Compound; Symmetry; Method; Result
Nb3SeS3; P21/m; r²SCAN+rVV10; magnetic moment per atom 0.00 Bohr magnetons per atom
PbCd23Be6Se30; P1; HSEsol; volume 25.4 Å³ per atom
Cu3(AsO4)2 (0 1 1); P-1; r²SCAN; surface energy per unit area 0.69 J/m²
InRhO3; P21/c; HSE; calculated band gap 2.88 eV